First-principles data

At the r2SCAN+DMFT at 600 K with a fixed double counting, paramagnetic level, Fe4Pt in R-3m (double counting: fixed, bands: r2scan, kelvin: 600) shows an energy gap from paramagnetic DMFT of 0.0 eV, a largest long-time local moment (z component, paramagnetic DMFT) of 2.28 μ_B and a largest instantaneous local magnetic moment along one axis from DMFT of 2.61 μ_B. According to r²SCAN, CoNi2Be3 in P-3m1 has a compression modulus of 206 GPa. At the HSE level, Ba4P2S in I-42d shows a calculated band-gap energy of 1.90 eV. According to r²SCAN, MnAl8B18 in R-3m (remark: the magnetic order is undecided) has a site magnetic moment (max.) of 3.45 μ_B, a magnetization of 0.19 T and a Fermi-level spin polarization magnitude of 29 %. According to r²SCAN, Mn2PtO6 in P4_2/mnm has a ρ_calc of 7.61 g/cm³, an energy relative to the most stable decomposition products of 6 meV/atom and a cohesion energy of 4.78 eV/atom. According to HSE, SrLa2WO7 in P2_1/c has a calculated band-gap energy of 4.64 eV. According to r²SCAN, ZrTc in Pm-3m has a total magnetic moment per atom of 0.00 μ_B/atom. At the r²SCAN level, LiRh2Al in Fm-3m shows a compression modulus of 165 GPa.